First-principles data

an N dangling bond (backed by two Ga and one Al) with O in place of the N near the interface of Al2O3 on Al0.25Ga0.75N(0001), 1.3 Å into the Al0.25Ga0.75N from interface 2, the N face, (000-1), of Al0.25Ga0.75N against Al2O3 by r²SCAN (remark: one site in one model; not checked against measurements) -> passivation reaction energy (negative if exothermic) exchanging atoms with O2 molecules and N2 molecules (Fermi level at mid-gap of Al0.25Ga0.75N) -4.12 eV
cubic NiSi2 (Fm-3m), freestanding 1.24-nm-thick (111)-oriented thin film, 12-atomic-layer slab, Si-terminated on both sides, unrelaxed spacing of 0.78 Å to the subsurface Ni layer, ordered O adlayer of 8 atoms/nm² on the top surface by RPBE on rescaled r2SCAN geometries -> N(EF) per atom of the conductor 0.316 states/(eV atom)
gas-phase reaction SiFCl3 → SiFCl2 + Cl by ωB97M-V//PBE0-D3(BJ) -> enthalpy of bond dissociation at 298 K 475.1 kJ/mol, reaction Gibbs free energy at 298 K and 1 bar 430 kJ/mol, reaction Gibbs free energy at 500 K and 1 bar 399 kJ/mol, reaction Gibbs free energy at 700 K and 1 bar 369 kJ/mol
interstitial O in amorphous InGaZnO4, at a site where it rests at charge 0 as a peroxide ion, with O bonded to Ga at 2.05 Å, and O bonded to In at 2.15 Å, In at 2.21 Å, In at 2.65 Å by HSE (remark: a learned potential made the glass; not checked against measurements, and a related check on crystals missed; the RPA puts such levels lower in energy; one site in one model) -> charge-state transition level (0/2-) under the CBM 0.74 eV
HfO2, orthorhombic Pbca, antipolar, V_O site fraction 1.56%, uncompensated, sharing the in-plane lattice of the polar phase's (111) film at +2% biaxial strain, in the orientation where its own energy is lowest, Hf32O63 computational cell by LDA (remark: not checked against measurements) -> energy relative to the polar orthorhombic Pca2_1 film -10.5 meV per formula unit
amorphous gallium zinc oxide with an atomic Ga:Zn ratio of 1:2, Zn atom (with a share of the trapped electrons; neighbours O at 1.96, 2.07 and 2.13 Å; nearest metal Zn at 2.36 Å; 4.11 Å from the defect) at interstitial H (charge -1; as a hydroxyl; nearest metals Zn at 2.4 Å, Ga at 2.4 Å, Zn at 2.4 Å, Zn at 2.7 Å and Zn at 2.7 Å) by r²SCAN (remark: not checked against measurements; a learned potential made the glass; metals trap two of the electrons, and in HSE06 such forms are almost never as stable as charge +1; without the cell's charged background, about 0.2 eV higher per unit of positive charge; with the core hole its sign may differ) -> initial-state ΔBE(Zn 1s) vs. the Zn mean in the defect-free film 0.53 eV, initial-state ΔBE(Zn 1s) vs. the same atom without the defect 0.38 eV
gas-phase reaction Ru(tmm)(CO)2 + Si(OH)(NH2)3 → RuH(OSi(NH2)3)(tmm)(CO)2, second reactant: a molecular model of a silanol on nitride; surface modeled: silicon nitride; tmm: trimethylenemethane by ωB97M-V//ωB97X-D3(BJ) (remark: not checked against measurements; the pair has a much lower bound form, so the molecule may stay on the site instead; the new group bends back onto the metal, which a surface may not allow; a species has a lower, rearranged form; a species is a high-lying triplet, not what would really form) -> ΔrH(298 K) 104.0 kJ/mol, Gibbs free energy of reaction at 100 °C and 1 bar 166.5 kJ/mol, Gibbs free energy of reaction at 200 °C and 1 bar 184.5 kJ/mol, Gibbs free energy of reaction at 300 °C and 1 bar 202.4 kJ/mol, Gibbs free energy of reaction at 400 °C and 1 bar 220.2 kJ/mol
alpha-quartz SiO2 (P3_221), Pt(Si), charge 0, spin 1, about C2 symmetry, nucleus: Si with 4 O at 1.61 to 1.63 Å, 3.17 Å from the atom with the most spin, mean of 2 alike by HSE -> atomic spin population (Voronoi partitioning) 0.001 electrons, site-projected net spin of s character (PAW sphere) -0.001 electrons, atomic p spin population ρp (PAW sphere) -0.002 electrons, integrated d spin density inside the atomic PAW sphere 0.003 electrons
a single Cu adatom at a B step (with a triangular microfacet), with Ge in every second site of its edge, of Cu(111) by transition-state theory on RPBE with r2SCAN+rVV10's prefactor (remark: the same calculation in r2SCAN+rVV10 missed its lab check on barriers; the added element's arrangement is assumed; the prefactor is assumed, and may be tenfold off) -> kex,down per path (T = 25 °C) 7.3e+10 s⁻¹
tetragonal Zn11Sr (I4_1/amd), r2SCAN-optimized geometry by r2SCAN with spin–orbit coupling -> Fermi velocity averaged over the Fermi surface 8.65 ×10⁵ m/s
gaseous Ru(OMe)3⁺, triplet, cation of: trimethoxoruthenium by ωB97X-D3(BJ) -> shortest central atom–ligand distance d(Ru–O) 1.768 Å, longest Ru(center)–O(ligand) distance 1.780 Å, minimum O-Ru-O angle 117 degrees, largest oxygen–ruthenium–oxygen bond angle 126 degrees
4H-SiC (P63mc), Cu on Si's site, on the 2b site with 4 C neighbours at a mean 1.89 Å by DD-RSH-CAM -> Cu–C nearest-neighbour bond length for charge -2 2.01 Å, Δr(Cu) from the lattice site, q = -2 0.02 Å
anatase TiO2 with 5 Zr for Ti in 8 formula units, one quasi-random cell, stress-free, space group P2, the ideal anatase cell's axes a ≤ b by GGA-PBEsol (remark: the same calculation in r2SCAN+rVV10 missed its lab check) -> frequency of the a-polarised soft phonon 249 cm⁻¹, soft-mode wavenumber along b 249 cm⁻¹, soft phonon frequency for polarization along c 300 cm⁻¹, fraction of the a-axis ionic permittivity due to the soft mode 0.23, soft-mode fraction of the ionic dielectric constant along b 0.23, ratio of the soft-mode dielectric strength to the ionic permittivity along c 0.42
atomic Br adsorbed on bare W(110), coverage 0.88 per nm² by r2SCAN+rVV10 -> surface deformation energy 0.09 eV, adsorbate-slab interaction energy, excluding deformation energies -4.19 eV, non-local dispersion part of the adsorption energy -0.24 eV, zero-point energy change upon adsorption (ΔZPE) 0.02 eV, ω_max of the adsorbate (harmonic) 195 cm⁻¹
EtCOOH adsorbed on Co(0001), with a full layer of H in fcc hollows, coverage 1.19 per nm², intact by r2SCAN+rVV10 (remark: not checked against measurements) -> binding energy to the surface (negative if bound) -0.44 eV
SiHI3 adsorbed on Si-terminated CoSi2(111) by detailed balance with unit sticking on rev-vdW-DF2 (remark: this method missed its lab check on binding energies) -> log10(kd/s⁻¹) for desorption at 200 °C 10.9, log10(kd/s⁻¹) for desorption at 300 °C 12.0, log10(kd/s⁻¹) for desorption at 400 °C 12.7